Crystal, Space group, System, Theory, Result
orthorhombic Ge2TeSe, Pmc21, -, rev-vdW-DF2, hole conductivity effective mass (directional harmonic mean) 0.292 m0; isotropic shear modulus μ (Hill approximation) 15.31 GPa; Young's modulus (Voigt–Reuss–Hill average) 38.81 GPa; VRH Poisson's ratio 0.268
rhombohedral CdI2, R3m, "ultrathin sheet, 2 layers", PBE+D3(BJ), hole conductivity effective mass (directional harmonic mean) 0.631 m0